DFT results

Ir adatom at a close-packed Cu(100) step | RPBE (remark: the adatom is metastable, as it's lower once it enters or rearranges the surface) | step attachment energy at the ascending step edge, relative to the terrace (negative if bound to the step) -0.482 eV